PBEsol ΔSCF on r²SCAN+rVV10 geometries predicts that a surface Ru atom (bonded to O and 9 Ru, and to Mo of the adsorbate; 1.2 Å below the adsorbate-free surface's top heavy atom) beside intact adsorbed Mo(NMe2)4 on (2×2)-O_hcp/Ru(0001) at θ_O = 0.25 (adsorbate coverage of 0.99 per nm²) (remark: its lab check passed, but had no case like this; partly dissociated, with a bond stretched by over 18%) has a Ru 3d5/2 binding energy (referenced to the Fermi level, calibrated to one measured line) of 280.13 eV and a Ru 3d5/2 CLS relative to the substrate component of 0.13 eV.
PBEsol ΔSCF on r²SCAN+rVV10 geometries gives a surface Ru atom (bonded to H, 6 Al and 4 Ru, and to C and Ru of the adsorbate; 0.1 Å above the adsorbate-free surface's top heavy atom) beside intact adsorbed Ru(EtCp)2 on clean RuAl(110) (adsorbate coverage of 1.00 per nm²) (remark: its lab check passed, but had no case like this; partly dissociated, with a bond stretched by over 18%; its calibration, in a metal, may not carry over; at best metastable, as a reacted form is lower) a Ru 3d5/2 binding energy (referenced to the Fermi level, calibrated to one measured line) of 278.97 eV.